Computed values

We ran r2SCAN meta-GGA on Pt2Ni3CoAl6 (Amm2) and found that its magnetic moment is 0.09 μ_B/atom.
We ran DFT-LDA on Ni7Co (R-3m) and found that its magnetic moment is 0.68 μ_B/atom.
We ran r²SCAN+SOC on Mn3CoNi4 (P4/mmm) (-3% biaxial strain in the (001) plane) and found that its magnetic moment is 1.35 μ_B/atom.
When Co₅Mn₄ (I4/mmm) is calculated with r2SCAN meta-GGA, the magnetic moment is 2.53 μ_B/atom.
When AgEu₂Pd₂ (C2/c) is calculated with PBEsol+U, the magnetic moment is 2.85 μ_B/atom.
When BaCoFeO₆ (P312) (pressure: 1.5 GPa) is calculated with r2SCAN meta-GGA, the magnetic moment is 0.56 μ_B/atom.
When Al₄CoMn₈Ni₃ (P4̄3m) (+1.6% axial strain in the [110] direction) is calculated with r2SCAN meta-GGA (remark: doubtful: the cells may be in different spin or electronic states, so their differences needn't come from the stated change), the magnetic moment is 1.78 μ_B/atom.
We ran r2SCAN meta-GGA on Cl₆CuLi₃ (R3) and found that its magnetic moment is 0.20 μ_B/atom.
We ran optPBE-vdW on MnGaAl3 (Imma) and found that its magnetic moment is 0.10 μ_B/atom.
When post-perovskite CaO₃Rh is calculated with OFR2, the magnetic moment is 0.20 μ_B/atom.
When MnGe4S5 (I4) (spins alternating (101) planes) is calculated with SCAN+rVV10, the magnetic moment is 0.00 μ_B/atom.
We ran HSE06 hybrid DFT on CuHf₅Mn₄ (P4/mmm) (remark: doubtful: the run may have ended in a false, metastable or unconverged electronic or spin state) and found that its magnetic moment is 0.67 μ_B/atom.